{"compound": "BaO7Te3", "space_group": "P21/c, no. 14", "method": "r²SCAN", "pressure coefficient of the band gap dE_g/dP [meV/GPa]": -27.4, "calculated bandgap volume deformation potential α_V [eV]": 1.00, "calculated hydrostatic deformation potential of the lowest direct gap (dE/d ln V) [eV]": 0.86, "bulk modulus (K) [GPa]": 36.6}
{"compound": "Na2ReBr6", "space_group": "R-3", "method": "r²SCAN+rVV10", "pressure coefficient of the band gap dE_g/dP [meV/GPa]": -103, "calculated bandgap volume deformation potential α_V [eV]": 1.50, "calculated hydrostatic deformation potential of the lowest direct gap (dE/d ln V) [eV]": 1.11, "volume dependence of the magnetic moment, ∂ln m/∂ln V": 0.09, "bulk modulus (K) [GPa]": 14.5}
{"compound": "CsLaO8S2", "space_group": "P21/c, no. 14", "method": "r²SCAN", "pressure coefficient of the band gap dE_g/dP [meV/GPa]": 85.6, "calculated bandgap volume deformation potential α_V [eV]": -2.39, "calculated hydrostatic deformation potential of the lowest direct gap (dE/d ln V) [eV]": -2.40, "bulk modulus (K) [GPa]": 27.9}
{"compound": "C14H12F2MnO6", "space_group": "P21/c, no. 14", "method": "r²SCAN+rVV10", "pressure coefficient of the band gap dE_g/dP [meV/GPa]": -100, "calculated bandgap volume deformation potential α_V [eV]": 1.82, "volume dependence of the magnetic moment, ∂ln m/∂ln V": 0.00, "bulk modulus (K) [GPa]": 18.1}
{"compound": "C12H16CaK2N12O16", "space_group": "C2/m, no. 12", "method": "r²SCAN+rVV10", "pressure coefficient of the band gap dE_g/dP [meV/GPa]": -15.3, "calculated bandgap volume deformation potential α_V [eV]": 0.38, "calculated hydrostatic deformation potential of the lowest direct gap (dE/d ln V) [eV]": 0.20, "bulk modulus (K) [GPa]": 24.7}
{"compound": "O5Ta2", "space_group": "Cmcm, no. 63", "method": "r²SCAN", "pressure coefficient of the band gap dE_g/dP [meV/GPa]": 15.8, "calculated bandgap volume deformation potential α_V [eV]": -1.77, "calculated hydrostatic deformation potential of the lowest direct gap (dE/d ln V) [eV]": -2.30, "bulk modulus (K) [GPa]": 112}
{"compound": "KO3PdPr", "space_group": "C2/m, no. 12", "method": "r²SCAN", "remark": "4f levels left out", "pressure coefficient of the band gap dE_g/dP [meV/GPa]": 5.0, "calculated bandgap volume deformation potential α_V [eV]": -0.35, "calculated hydrostatic deformation potential of the lowest direct gap (dE/d ln V) [eV]": -0.81, "bulk modulus (K) [GPa]": 69.6}
{"compound": "LaBN2", "space_group": "R-3c", "method": "r²SCAN", "pressure coefficient of the band gap dE_g/dP [meV/GPa]": -4.6, "calculated bandgap volume deformation potential α_V [eV]": 0.60, "calculated hydrostatic deformation potential of the lowest direct gap (dE/d ln V) [eV]": 0.60, "bulk modulus (K) [GPa]": 131}
{"compound": "Pt3Se8V2", "space_group": "Pbam, no. 55", "method": "r²SCAN", "pressure coefficient of the band gap dE_g/dP [meV/GPa]": -27.3, "calculated bandgap volume deformation potential α_V [eV]": 0.87, "calculated hydrostatic deformation potential of the lowest direct gap (dE/d ln V) [eV]": 1.13, "bulk modulus (K) [GPa]": 32.0}
{"compound": "F6HfMn", "space_group": "Fm-3m, no. 225", "method": "r²SCAN+U", "pressure coefficient of the band gap dE_g/dP [meV/GPa]": -93.1, "calculated bandgap volume deformation potential α_V [eV]": 7.28, "calculated hydrostatic deformation potential of the lowest direct gap (dE/d ln V) [eV]": 7.10, "volume dependence of the magnetic moment, ∂ln m/∂ln V": 0.02, "bulk modulus (K) [GPa]": 78.2}
{"compound": "CFO3RbSr", "space_group": "P-6m2, no. 187", "method": "r²SCAN", "pressure coefficient of the band gap dE_g/dP [meV/GPa]": 58.6, "calculated bandgap volume deformation potential α_V [eV]": -2.91, "calculated hydrostatic deformation potential of the lowest direct gap (dE/d ln V) [eV]": -2.91, "bulk modulus (K) [GPa]": 49.5}
{"compound": "AsRhZr", "space_group": "F-43m, no. 216", "method": "r²SCAN", "pressure coefficient of the band gap dE_g/dP [meV/GPa]": 13.3, "calculated bandgap volume deformation potential α_V [eV]": -2.12, "calculated hydrostatic deformation potential of the lowest direct gap (dE/d ln V) [eV]": -7.21, "bulk modulus (K) [GPa]": 160}